Calculated properties

formula & space group & system & theory & remark & result \\
\hline
perovskite LaLuO3 & - & (111) film at 0% biaxial strain, space group Pnma, pseudocubic axes a ≤ b ≤ c, single domain at 0 K and fixed strain & r²SCAN+rVV10 with its own Born charges and ε∞ & not checked against measurements & total (electronic + ionic) dielectric constant along a 26.8; static dielectric tensor component ε$_{bb}$ 26.8; static k value in the c direction 34.1 \\
Rh(acac)(cod) adsorbed on Rh(111) precovered with 11.4 Al per nm² & - & 1.57 nm² cell, acac: acetylacetonate, cod: 1,5-cyclooctadiene & optB88-vdW//rev-vdW-DF2 & the same calculation in rev-vdW-DF2 missed its lab check on clean surfaces; a bond is so stretched that an adsorbate may be little more than its pieces; the layer has a lower arrangement that the search missed; the search may have missed a lower arrangement of the layer & adsorption energy (negative values indicate binding) -4.42 eV \\
gaseous Sb(vinyl) & - & name: vinylantimony & G0W0@ωB97X-D3(BJ)//ωB97X-D3(BJ) & not checked against measurements & ionization energy of occupied level 13, counted from the highest, degenerate levels grouped 19.4 eV; ionization energy of occupied level 14, counted from the highest, degenerate levels grouped 24.3 eV \\
isolated Zr adatom at the B-type step (triangular microfacet) on Ru(0001) & - & - & transition-state theory on PBEsol & the same calculation in r2SCAN+rVV10 missed its lab check on barriers & periphery-diffusion hopping rate per path along the foot of the step at 25 °C 4.5e+07 s⁻¹; periphery-diffusion hopping rate per path along the foot of the step at 100 °C 3.8e+08 s⁻¹; periphery-diffusion hopping rate per path along the foot of the step at 250 °C 4.4e+09 s⁻¹; periphery-diffusion hopping rate per path along the foot of the step at 400 °C 1.7e+10 s⁻¹ \\
β-Si3N4(0001) with 6.0 NH2 and 6.0 NH per nm² & - & band of the rock of NH2 bonded to Si (the highest in wavenumber of 3 such; one mode per cell) at the reacting site after the step N-H* + Hf(NMe2)4 → N-Hf(NMe2)3* + HNMe2, 1.5 nm² cell & rev-vdW-DF2 & not checked against measurements; the product may have lower forms & absolute IR intensity A per cell (E-field perpendicular to the surface) 7.3 km/mol \\
H$_{2}$O$_{2}$* decomposition to OOH* and H* on the (111) face of iridium carrying 3.1 acetylacetonate groups per square nanometer & - & 1.61 nm² cell, acac: acetylacetonate & RPBE//rev-vdW-DF2 & the layer has a lower arrangement that the search missed; the search may have missed a lower arrangement of the layer & forward activation barrier from the adsorbed reactant 1.12 eV \\
amorphous In-Ga-Zn-O (In:Ga:Zn = 5:1:3) & - & O atom (bonded to 1 Ga and 3 Zn; 3.20 Å from the defect) at an O vacancy (charge 0; the missing O was bonded to 3 In and 1 Zn; nearest metals Zn at 1.7 Å, In at 2.0 Å, In at 2.2 Å, In at 2.8 Å and Zn at 3.0 Å) & LAK on r²SCAN geometries & such values missed their lab check; a learned potential made the glass; it may ionize in a larger cell & ¹⁷O quadrupolar coupling constant C_Q -1.79 MHz \\
the reaction TiCpCl3* → Ti(cyclo[CCHCHCHCH])Cl3* + H* on Al-terminated Al3Ti(110) precovered with 17.1 Al per nm² & - & 1.4 nm² cell & rev-vdW-DF2 & this method missed its lab check on clean surfaces' barriers; the surface itself rearranges; the barrier may be too low, as DFT didn't follow the whole path; DFT didn't follow the whole path & transition-state energy referenced to the vapour-phase reactant 0.05 eV; change in transition-state energy from the clean surface, with both energies relative to the gas -0.03 eV \\
an extra S atom in amorphous WSi2 & - & mean over cells, without zero-point energy & RPBE on rescaled r²SCAN geometries & not checked against measurements; for H in metallic glasses such barriers are mostly above the measured ones; a learned potential made the glass & E$_{a}$,perm (per atom, vs. triplet S$_{2}$ gas) 2.66 eV \\
Ge solute at the fcc Cu Σ5 (001) twist grain boundary & - & one impurity atom per 0.64 nm² & RPBE & the same calculation in r2SCAN missed its lab check & minimum segregation energy over all sites, relative to a substitutional site in bulk Cu (negative if bound) -0.21 eV \\
V_N–O complex near the Si$_{3}$N$_{4}$/polar GaN interface & - & Si$_{3}$N$_{4}$/GaN interface #1 (Ga-polar, (0001)), 1.2 Å on the amorphous Si$_{3}$N$_{4}$ side & DFT-HSE06 & one site in one model; shallow levels aren't counted & charge state stable throughout the band gap of GaN 1 e \\
gas-phase ion-pair formation e⁻ + Co(CO)2(NO)(SMe2) → Co(CO)2(SMe2)⁺ + NO⁻ + e⁻ & - & - & r²SCAN-D4//ωB97X-D3(BJ) & not checked against measurements & 0 K thermochemical threshold energy 8.85 eV \\
bare monoclinic ZrO2(-111) & - & C atom (bonded to 3 F and C; one of 2 alike) of intact adsorbed hexafluoroacetylacetone (enol), coverage 0.75 per nm² & PBEsol ΔSCF on r²SCAN+rVV10 geometries & not checked against measurements; at best metastable, as a reacted form is lower & C 1s core-level shift relative to C bonded to 3 F and C in gas-phase Hhfac, averaged over 2 such atoms -1.63 eV \\
Al1 Ni1 & Pm$\bar{3}$m & vacancy-assisted cadmium migration, substitutional on the Ni site, paired with V_Ni & DFT-r2SCAN & - & Bader charge on Cd at the saddle point -1.00 e; magnetic moment of Cd at the transition state 0 μB; V$_{rel}$ (saddle point) 15.3 Å^3; d$_{min}$(Cd-Al) at the TS 2.61 Å; d$_{min}$(Cd-Ni) at the TS 2.74 Å \\
amorphous In-Ga-Zn-O (In:Ga:Zn = 3:1:1) & - & O atom (bonded to 3 In and 1 Zn; 3.15 Å from the defect) at an O vacancy holding one H (charge +1; as H on metal; the missing O was bonded to 2 In and 2 Zn; nearest metals Zn at 1.7 Å, Zn at 1.8 Å, In at 2.5 Å, In at 2.7 Å and Zn at 3.6 Å) & LAK on r²SCAN geometries & such values missed their lab check; a learned potential made the glass & ¹⁷O quadrupolar coupling constant C_Q -1.79 MHz \\
BaTiO$_{3}$ (perovskite, 8 f.u.) with 1 Mg-for-Ti and 1 W-for-Ti substitutions & - & lowest in energy of the arrangements tried, relaxed to σ$_{ij}$ = 0, Cm space group & DFT-PBEsol & not checked against measurements & computed band gap 1.59 eV \\
beta-Ga$_{2}$O$_{3}$ & C2/m & vacancy–calcium complex ($\mathrm{V_{Ga}}$–$\mathrm{Ca_{Ga}}$), charge state -1, total spin 1/2, Ga sites with CN = 4 (avg. Ga–O 1.84 Å) and CN = 6 (avg. 2.00 Å), point group ≈ C1 & PBEsol on HSE06 geometries & - & net spin magnetization summed over all Ca sites 0.00 electrons; net spin magnetization summed over all Ga sites 0.01 electrons; net spin magnetization summed over all O sites 0.99 electrons \\
interstitial Ga in amorphous W$_{2}$C & - & geometry-optimized from the largest cavities, site average & PBEsol on r²SCAN geometries & the same calculation in r2SCAN missed its lab check; a learned potential made the glass; an estimate, as the glass settled further at some sites; other atoms move most in some hops; single hops understate the barrier to diffusion & transition-state solution energy for the easiest hop, relative to bulk gallium 3.20 eV \\
Zn₁ on bare wurtzite ZnO(10$\bar{1}$0) & - & - & r²SCAN+rVV10 & this method missed its lab check on barriers & ΔE$_{hop}$, easy direction 0.352 eV; hopping diffusion barrier along the second easiest direction 0.574 eV \\
interstitial H in amorphous In-Hf-Zn-O with an In:Hf:Zn atomic ratio of 3:1:2 & - & independent structural model 4 with 145 atoms & HISS + transition-state theory with r²SCAN prefactors & a learned potential made the glass; the activation energy is too high, to judge by measurements on In-Ga-Zn oxides & activation energy of diffusion for the defect in the +1 charge state, 100–400 °C 1.23 eV; common logarithm of the pre-exponential diffusion constant D₀ in cm² s⁻¹, charge state +1, 100 to 400 °C -1.5 \\
(100)-oriented orthorhombic Hf$_{0.5}$Zr$_{0.5}$O$_{2}$ on amorphous SiO$_{2}$ & - & O atom (bonded to 1 Si at 1.63 Å, 1 Hf at 2.09 Å and 1 Zr at 2.33 Å; 3.2 Å from the defect's centre; at the interface) at an O vacancy with added H (charge 0; spin moment 1 μB; 0.7 Å into the orthorhombic Hf0.5Zr0.5O2 from the interface) in a stack & HSE06 ΔSCF & atoms' shifts narrowly missed their lab check; one small model of the interface; the alloy is an ordered stand-in; the mean of any spin-split line & chemical shift of the O 1s line relative to its mean in defect-free orthorhombic Hf$_{0.5}$Zr$_{0.5}$O$_{2}$ 0.31 eV \\
reaction Pt(MeCp)(CH3)3(g) + 9 H2O(g) → Pt(s) + 9 CO(g) + 17 H2(g) & - & - & CCSD(T) with measured sublimation enthalpies & - & ΔH_298K for the reaction 10.24 eV \\
chlorine substituting for oxygen in amorphous indium gallium zinc oxide (In:Ga:Zn = 4:2:3) & - & O site, original bond lengths 2.08 Å (Zn) and 2.11, 2.18, 2.21 Å (In) & DFT-HSE06 & a learned potential made the glass; not checked against measurements; one site in one model & Fermi level, counted upwards from the conduction band minimum, at which the ion takes two electrons and parts into a neutral O vacancy and a distant ion (charge +1) 0.52 eV \\
splitting of the germanium model compound GeH$_{2}$(GeH$_{3}$)-GeH$_{3}$ at the Ge-Ge bond by the HF$_{2}$⁻ anion in water & - & 4 additional explicit water molecules, 1 M etchant, direct pathway without adduct formation & PBE0-D3(BJ)/SMD//B3LYP-D4 & this method missed its lab check; the vibrations don't confirm a saddle & Gibbs free energy change from the isolated reactants to the second transition state (hydrogen transfer) at 25 °C 147.7 kJ mol⁻¹ \\
amorphous Ga-Zn oxide (Ga:Zn = 1:5) & - & O atom (bonded to 1 Ga and 2 Zn; to 1 Ga and 3 Zn without the defect; 3.37 Å from the defect) at an O vacancy (charge +2; the missing O was bonded to 4 Zn; nearest metals Zn at 2.0 Å, Zn at 2.2 Å, Zn at 2.6 Å, Zn at 2.9 Å and Zn at 3.3 Å) & DFT-r2SCAN & not checked against measurements; a learned potential made the glass; without the cell's charged background, about 0.2 eV higher per unit of positive charge; with the core hole its sign may differ & initial-state chemical shift of the O 1s binding energy from its mean in the defect-free film 0.07 eV; O 1s binding energy shift in the initial-state approximation, relative to the same atom without the defect 0.20 eV \\
quartz-type GeO$_{2}$ & - & hafnium-for-germanium substitution, charge +1, spin 1/2, about C1 symmetry, nucleus: Ge with 4 O at 1.71 to 1.85 Å, 1.85 Å from the atom with the most spin & DFT-HSE06 & the isotropic part lacks core polarization & isotropic ⁷³Ge hyperfine constant 11.3 MHz; ⁷³Ge anisotropic hf coupling A$_{aniso}$ (A∥ = A$_{iso}$ + 2A_aniso) 0.38 MHz \\
pristine W(110) & - & Cl atom (bonded to 3 W of the surface; one of 2 alike) of reacted SOCl2 (split into S (on W), O (on W) and 2 × Cl (on W)), θ = 0.88 nm⁻² & RPBE ΔSCF on r²SCAN+rVV10 geometries & not checked against measurements; other products may be lower & Cl 2p3/2 binding energy shift relative to Cl bonded to S in gas-phase SOCl$_{2}$ (work function of the adsorbate-free surface added) -1.99 eV \\
Ru atom inserted into amorphous SiBCN containing 8% H & - & defect charge +1, ensemble average over cells & HSE06 on r²SCAN geometries & not checked against measurements; the glass is a bond-switching model; charge or spin leaves the guest in some cells; an electronic state is unsure; the guest binds to a flaw of the glass in some cells; a lower path may be missing & migration energy barrier to a distance of 10 Å, referenced to the lowest site 2.36 eV \\
SiH$_{2}$I at the Si-terminated (111) surface of CoSi$_{2}$ precovered by 1.3 iPr-amd per nm² & - & 1.49 nm² cell, iPr-amd: N,N'-diisopropylacetamidinate & rev-vdW-DF2 & this method missed its lab check on clean surfaces; the clean surface's cell may differ in width & weakening of adsorption relative to the clean surface (positive if weaker) 0.03 eV \\
amorphous In-Zn oxide (In:Zn = 2:1) & - & O atom (bonded to 4 In and 1 Zn; to 3 In and 1 Zn without the defect; 2.93 Å from the defect) at interstitial H (charge -1; as H on metal; nearest metals In at 1.8 Å, In at 1.9 Å, In at 3.0 Å, In at 3.4 Å and Zn at 3.7 Å) & LAK on r²SCAN geometries & such values missed their lab check; a learned potential made the glass; usually not the lowest form at this charge; includes a lasting rearrangement of the glass & ¹⁷O quadrupolar coupling constant C_Q 2.46 MHz \\
otherwise clean 2×1-reconstructed Si(001) under an in-plane strain of −3.0% & - & reaction SiH3* → SiH2* + H* (decomposition of an adsorbed fragment; the group's H moves to a surface Si atom that is three or more bonds from its site, and its Si atom bonds to a surface Si atom that is two bonds from its site) at the two atoms of one dimer (Si-SiH3 and Si-H), A = 2.22 nm² per surface cell & rev-vdW-DF2//r²SCAN+rVV10 & not checked against measurements; a state with two lone dangling bonds may have a lower, spin-polarized form & reaction energy -0.26 eV \\
hydroxylated α-Al$_{2}$O$_{3}$(0001) with a bridging OH density of 15.3 nm⁻² & - & band of the O-H stretch of hydrogen-bonded OH bonded to two Al (the lower in wavenumber of 2 such; one mode per cell) at the reacting site before the step O-H* + O-HfCl3* → (O)2HfCl2* + HCl (earlier: HfCl4 binds at O-H and loses Cl as HCl), in-plane cell area of 1.4 nm² & r²SCAN+rVV10 & such values missed their lab check in r2SCAN+rVV10; rough for a hydrogen-bonded group & anharmonic frequency (Morse estimate) 3402 cm⁻¹ \\